Simulation summary

Formula & System & Functional & Remark & Result \\
\hline
α-cristobalite SiO2(101) with 4.9 single silanols per nm² & etch step (*O)TiF3 + HF(g) + H2O(g) → *OH + H2O(g) + TiF4(g) (HF breaking the last Ti-O back bond, with H2O as the proton's relay; once the site has reacted with 2 HF; Ti in place of the reacting Si atom; the site also has a dative bond to *OH), 1.63 nm² cell & r2SCAN+rVV10 & not checked against measurements & ΔE_ads of the co-adsorbed reactant pair (negative if favorable) -1.26 eV; ΔE (separated reactants → separated products) 0.36 eV; reaction energy E_rxn (separated reactants to separated products, best of the sites sampled) 0.28 eV; reaction energy before product desorption (relative to isolated reactants) -1.51 eV; product desorption energy (total for both gas molecules) 1.87 eV \\
(100) silicon with a 2×1 dimer reconstruction and every dimer atom singly H-terminated & etch step (*Si)2(*SiH)SiF + HF(g) + H2O(g) → (*Si)2SiF2 + *SiH2 + H2O(g) (HF breaking the Si-Si dimer bond, with H2O as the proton's relay; doped with As; As in place of a subsurface Si, two bonds from the site), 1.18 nm² surface cell & RPBE//r2SCAN+rVV10 & not checked against measurements; a state is metallic, and so sensitive to the k-mesh & ΔE_ads of the co-adsorbed reactant pair (negative if favorable) -0.32 eV \\